Computed values

| crystal | theory | remark | E<sub>TS</sub> − E<sub>IS</sub>, with the reactants adsorbed separately as the initial state [eV] |
|---|---|---|---|
| elementary step *WO<sub>2</sub>Cl<sub>2</sub> + *AlH<sub>2</sub> → *AlH<sub>2</sub>Cl + *WO<sub>2</sub>Cl on the W(110) surface | r²SCAN+rVV10//rev-vdW-DF2 | the same calculation in rev-vdW-DF2 missed its lab check; a pose with a barely broken bond is lower; an earlier saddle may be higher | 0.16 |
| CHCHCHCHCCH* + O* → CHCHCCHCCH* + OH* on Ir(100) | optB88-vdW//rev-vdW-DF2 | the same calculation in rev-vdW-DF2 missed its lab check | 1.38 |